Crystal, Symmetry, Case, Method, Remark, Result, experiment
RhCoHgAl, F-43m, -, r2SCAN, -, theoretical band gap 0.00 eV, -
Co2B, Pnma, -, r2SCAN, -, net magnetic moment 0.70 μB/atom, "Co2B (Al2Cu type, I4/mcm): saturation moment per atom 0.507 μB (bulk magnetic measurements)"
CSe2, P4_2/mnm, starting from the P41212 structure, HSE06, -, theoretical band gap 2.56 eV, -
Mn3CoPtNi7, Pmm2, -, r2SCAN, -, formation energy -0.23 eV/atom, -
Cd5Al2, I4/mmm, at 2.5 GPa, SevenNet-l3i5 (machine-learned potential), -, volume 20.8 Å³/atom, -
YHf3N4, P6_3/mmc, -, PET-OMAD-S (machine-learned potential), -, shear modulus (Hill average) 149.7 GPa; Young's modulus (Hill average) 368.8 GPa; elastic constant C11 417.7 GPa; elastic constant C12 124.1 GPa; elastic constant C13 144.4 GPa; elastic constant C33 398.0 GPa, -
Ga2B5N6P, R3m, +2% (0001) biaxial strain, r2SCAN, -, volume 8.6 Å³/atom, -
Ta7Si, I4/mmm, -, PBEsol, -, formation energy -0.05 eV/atom, -
LaZnGeI, R-3m, +1.2% (0001) biaxial strain, PET-OMat-S+D3(BJ) (machine-learned potential), -, "energy relative to the unstrained cell 2.326 meV/atom; mean in-plane stress, positive in tension 1.070 GPa", -
Sc5PdSn4, P4/mmm, -, PBEsol, -, volume 21.1 Å³/atom, -
chalcopyrite CdSiAs2, I-42d, -, PET-MAD-S 1.6 (machine-learned potential), -, shear modulus (Hill average) 34.00 GPa; Young's modulus (Hill average) 86.63 GPa; elastic constant C11 98.73 GPa; elastic constant C12 47.99 GPa; elastic constant C13 49.89 GPa; elastic constant C33 83.22 GPa, -
Zr5Ni4Al, P4/m, +1.6% uniaxial strain along [110], PBEsol, -, volume 16.6 Å³/atom, -
Sr2In2Bi, Cmmm, -, MACE-MPA-0 (machine-learned potential), doubtful: it relaxed to a cell whose proportions differ from the given one's by over 8%, lowest optical phonon at the zone centre (negative if imaginary) 30.20 cm⁻¹, -
P2S2Se, R-3m, -, HSEsol, -, theoretical smallest direct gap 0.963 eV; hole mass (harmonic mean over directions) 0.415 m_e, -
ordered HgS0.25Se0.5Te0.25, P-4m2, cell parameters taken from Cd4SSe2Te, ωB97X, -, theoretical band gap 4.08 eV, -
Na2IrF6, P-31m, "ε_biax = +1% in the (0001) plane, all other strains zero", PBEsol, -, net magnetic moment 0.11 μB/atom, -
BaLi4Se3, Cmcm, -, MACE-MPA-0 (machine-learned potential), -, shear modulus (Hill average) 22.13 GPa; Young's modulus (Hill average) 54.68 GPa; Poisson's ratio (Hill average) 0.235; longitudinal speed of sound in a polycrystal 4.115 km/s; transverse speed of sound in a polycrystal 2.422 km/s; elastic Debye temperature 284.7 K, -
LiIrSi2O6, R3, -, MACE-MPA-0 (machine-learned potential), -, formation energy -1.96 eV/atom, -
Sr2ZrPt3Sb4, P-4m2, -, LDA+SOC, -, density of states within about 0.2 eV of the Fermi level 0.442 states/eV per atom, -
MnIrO4, P2/m, -1% (100) biaxial strain, r2SCAN+rVV10, doubtful, "density of states within about 0.2 eV of the Fermi level 0.347 states/eV per atom; spin polarisation near the Fermi level 77.40 %; largest spin moment on one atom 2.796 μB; energy relative to the unstrained cell 2.552 meV/atom; mean in-plane stress, positive in tension -3.647 GPa", -
ordered Zn1.5Cd0.5GaNO2, P1, -, r2SCAN, -, theoretical band gap 1.18 eV, -
CuCd2InSe4, I-42m, -, PET-OMAD-S+D3(BJ) (machine-learned potential), -, shear modulus (Hill average) 16.59 GPa; Young's modulus (Hill average) 45.65 GPa; elastic constant C11 72.36 GPa; elastic constant C12 54.10 GPa; elastic constant C13 55.77 GPa; elastic constant C33 75.46 GPa, -
ScHf2Fe9, R-3m, "uniaxially strained by -4.5% along [0001], zero transverse strain", r2SCAN, -, density of states within about 0.4 eV of the Fermi level 0.610 states/eV per atom; spin polarisation near the Fermi level 2.07 %; largest spin moment on one atom 2.376 μB, -
Ru4Ni5, I4/mmm, cell parameters taken from Ru4Ir5, r2SCAN, -, transverse speed of sound in a polycrystal 2.708 km/s; elastic Debye temperature 369.6 K, -
CS2, Pbcn, -, HSE06+D3, -, theoretical band gap 4.08 eV, -
LaNiBi2, P4/nmm, -, rMS-RPBEl, -, volume 26.0 Å³/atom, -
Sr3Mn2FeO9, P3m1, -, r2SCAN, -, volume 11.1 Å³/atom, -
IrAgCu2Al4, P3m1, "uniaxially strained by +1.6% along [0001], zero transverse strain", MACE-MPA-0 (machine-learned potential), -, "energy relative to the unstrained cell 2.493 meV/atom; uniaxial stress, positive in tension 3.156 GPa", -
double perovskite Ba2MgUO6, -, +3% (111) biaxial strain, HSE06, -, theoretical band gap 3.86 eV, -
Sn2ZrS4Te2, P-3m1, -, HSE06, -, theoretical band gap 0.00 eV, -
CaIr2In2, I4/mmm, initial structure: Fmmm, LDA, -, density of states within about 0.2 eV of the Fermi level 0.430 states/eV per atom, -
As10Te3, R-3m, at 6 GPa, r2SCAN+D3(BJ), -, lattice constant a 3.802 Å; lattice constant c 66.35 Å; density 6.789 g/cm³; mean distance to the nearest neighbour 2.621 Å; shortest distance from Te to its first shell of neighbours 2.747 Å; longest distance from Te to its first shell of neighbours 2.886 Å, -